Simulation summary

Compound, Case, Theory, Remark, Result
(111) surface of silicon with one H atop every top-layer Si atom, "etch step (*Si)GeH3 + HCl(g) → *SiH + GeH3Cl(g) (HCl breaking the last Ge-Si back bond), surface area of 1.15 nm² per cell", r²SCAN+rVV10, -, change in zero-point energy from the adsorbed state to the transition state -0.03 eV; ΔZPE of the transition state relative to the separated reactants 0.00 eV; zero-point energy correction to the pre-reaction adsorption energy 0.02 eV; ZPVE correction to ΔE_rxn (separated products relative to separated reactants) 0.05 eV
clean germanium (001) surface with a 2×1 reconstruction, "reaction PH3(g) → PH2* + H* (dissociative adsorption) at neighbouring atoms of two dimers in one row (bare Ge and bare Ge), A = 2.56 nm² per surface cell", r²SCAN+rVV10, -, "ΔE_ZPE of the intrinsic activation barrier (adsorbed state → TS) -0.12 eV; ZPE(TS) − ZPE(separated reactants) -0.04 eV; ΔZPE_ads before reaction 0.09 eV; ZPE correction to the reaction energy, separated reactants → product 0.04 eV"
otherwise H-terminated 4H-SiC(000-1), "reaction C2H4(g) → C2H4* (addition to dangling bonds; one C atom bonds to the bare site) at a bare C atom, neighbouring C site occupied by H, cell area 0.98 nm²", r²SCAN+rVV10, -, "ΔE_ZPE of the intrinsic activation barrier (adsorbed state → TS) 0.00 eV; ZPE(TS) − ZPE(separated reactants) 0.02 eV; ΔZPE_ads before reaction 0.03 eV; ZPE correction to the reaction energy, separated reactants → product 0.05 eV"
OH-terminated amorphous InGaZnO4 (6.9 OH/nm²), "reaction O-H* + HfCl4 → O-HfCl3* + HCl (first ligand exchange), A = 1.16 nm² per surface cell", r²SCAN+rVV10, a more strongly bound state lies off this path; one patch of a glass that a learned potential made, ΔE_ZPE of the intrinsic activation barrier (adsorbed state → TS) -0.14 eV; ΔZPE_ads before reaction 0.04 eV
"Si(001)-(2×1):H surface, apart from the reacting sites", "reaction AsH3(g) → AsH2* + H* (dissociative adsorption) at the two atoms of one dimer (bare Ge and bare Ge), A = 2.36 nm² per surface cell", r²SCAN+rVV10, -, "ΔE_ZPE of the intrinsic activation barrier (adsorbed state → TS) -0.09 eV; ZPE(TS) − ZPE(separated reactants) -0.02 eV; ΔZPE_ads before reaction 0.06 eV; ZPE correction to the reaction energy, separated reactants → product 0.05 eV"
uncovered Si0.75Ge0.25(001) growth surface with 2×1 surface symmetry, "reaction SiH2Cl2(g) → SiHCl2* + H* (dissociative adsorption) at the two atoms of one dimer (bare Si and bare Si), A = 2.41 nm² per surface cell", r²SCAN+rVV10, one random arrangement of the alloy, "ΔE_ZPE of the intrinsic activation barrier (adsorbed state → TS) -0.02 eV; ZPE(TS) − ZPE(separated reactants) -0.01 eV; ΔZPE_ads before reaction 0.01 eV; ZPE correction to the reaction energy, separated reactants → product 0.02 eV"
InP(110) clean surface, "reaction Zn(CH3)2(g) → ZnCH3* + CH3* (dissociative adsorption; ZnCH3 goes to the P atom and CH3 to the In atom) at two top atoms that surface each other across a trough (bare In and bare P), A = 1.47 nm² per surface cell", r²SCAN+rVV10, -, "ΔE_ZPE of the intrinsic activation barrier (adsorbed state → TS) 0.00 eV; ZPE(TS) − ZPE(separated reactants) 0.01 eV; ΔZPE_ads before reaction 0.01 eV; ZPE correction to the reaction energy, separated reactants → product 0.04 eV"
(100) ScF3 at the fivefold site, "ligand transfer F* + Hacac → acac* + HF, which hands acac to a top Sc atom (originally bonded to 5 F), surface area of 1.62 nm² per cell", r²SCAN+rVV10, -, change in zero-point energy from the adsorbed state to the transition state -0.10 eV; ΔZPE of the transition state relative to the separated reactants -0.08 eV; zero-point energy correction to the pre-reaction adsorption energy 0.03 eV; ZPVE correction to ΔE_rxn (separated products relative to separated reactants) -0.09 eV
uncovered Cu(100) surface, "etch step CH3Cl(g) → CH3 (on 2 Cu) + Cl (on 4 Cu) (CH3Cl breaking its C-Cl bond), surface area of 1.01 nm² per cell", r²SCAN+rVV10, -, change in zero-point energy from the adsorbed state to the transition state -0.11 eV; ΔZPE of the transition state relative to the separated reactants -0.08 eV; zero-point energy correction to the pre-reaction adsorption energy 0.02 eV; ZPE correction to the reaction energy (separated reactants → product) -0.07 eV
W(110) with 0.9 Cl per nm² on its terrace, "etch step *WOCl2 + *Cl → WOCl3(g) (the W is an adatom, and takes Cl from the terrace), 1.13 nm² cell", r²SCAN+rVV10, -, zero-point energy correction to the barrier height -0.02 eV
a-HfO2 with an areal fluorine density of 6.7×10¹⁴ cm⁻², "ligand transfer F* + SiCl4 → Cl* + SiFCl3, which hands Cl to a top Hf atom (originally bonded to 5 F and 1 O), surface area of 1.19 nm² per cell", r²SCAN+rVV10, "one patch of a glass that a learned potential made; the surface is metastable, as it has a lower form", change in zero-point energy from the adsorbed state to the transition state 0.00 eV; ΔZPE of the transition state relative to the separated reactants 0.02 eV; zero-point energy correction to the pre-reaction adsorption energy 0.02 eV; ZPVE correction to ΔE_rxn (separated products relative to separated reactants) 0.01 eV
otherwise clean Si(001) 2×1 surface with one Sb atom in the nearest equivalent outermost-layer site not bonded to the site, "reaction H* + H* → H2(g) (recombinative desorption) at neighbouring atoms of two dimers in one row (Si-H and Si-H), A = 2.36 nm² per surface cell", r²SCAN+rVV10, a bare dimer is flat rather than buckled in some state, "ΔZPE‡ -0.10 eV; ΔE_ZPE of the reaction, with the products at infinite separation -0.17 eV"
clean Si(001)-(2×1) with its surface layer replaced by Ge, "reaction In (second layer) + Ge (top layer) → In (top layer) + Ge (second layer) (direct exchange between the top two layers; the two bonded atoms swap places directly, with no adatom or vacancy to help), A = 2.36 nm² per surface cell", r²SCAN+rVV10, -, ΔZPE‡ -0.02 eV; ΔE_ZPE of the reaction 0.01 eV
"beta-Si3N4 (0001) surface, 6.0 NH2/nm² + 6.0 NH/nm²", "reaction N-Hf(C5H5)(NMe2)2* + N2H4 → N-Hf(C5H5)(NMe2)(NHNH2)* + HNMe2 (co-reactant's ligand exchange; following N-H* + HfCp(NMe2)3 → N-Hf(C5H5)(NMe2)2* + HNMe2; the grafted Hf is bonded to one NH of the surface), A = 1.50 nm² per surface cell", r²SCAN+rVV10, -, ΔE_ZPE of the intrinsic activation barrier (adsorbed state → TS) -0.14 eV; ZPE(TS) − ZPE(separated reactants) -0.08 eV; ΔZPE_ads before reaction 0.06 eV; ZPE(separated products) − ZPE(separated reactants) -0.01 eV
bare GaN(10-10), "etch step PF3(g) → F (on 1 Ga) + PF2 (on 1 Ga and 1 N) (PF3 breaking its P-F bond), 0.99 nm² cell", r²SCAN+rVV10, the path starts from an adduct; the saddle covers only a later part of the step, vibrational zero-point correction to ΔE‡ with respect to the pre-reaction adsorption complex -0.01 eV
"silanol-terminated SiO2(101) in the α-cristobalite structure, α_OH = 4.9 OH/nm² (single silanols only)", "reaction O-SiCl3* + NH3 → O-SiCl2(NH2)* + HCl (co-reactant's ligand exchange; following O-H* + SiCl4 → O-SiCl3* + HCl; the grafted Si is bonded to one O of the surface), A = 1.63 nm² per surface cell", r²SCAN+rVV10, -, ΔE_ZPE of the intrinsic activation barrier (adsorbed state → TS) -0.02 eV; ZPE(TS) − ZPE(separated reactants) 0.07 eV; ZPE(separated products) − ZPE(separated reactants) -0.05 eV